Computed values

## decomposition of adsorbed NbCl<sub>5</sub> to adsorbed NbCl<sub>4</sub> and adsorbed Cl on silicon-terminated NbSi<sub>2</sub>(10-12) with 13.7 preadsorbed silicon atoms per square nanometer, slab cell with a surface area of 1.53 nm²
rev-vdW-DF2 results
remark: the layer has a lower arrangement that the search missed; the surface itself rearranges
Nb-Cl distance in the transition state (breaking bond): 3.26 Å
magnitude of the transition state's imaginary frequency (rigid slab): 25 cm-1
net Bader charge on the adsorbate in the transition state: -0.74 e
zero-point correction to the forward barrier: -0.01 eV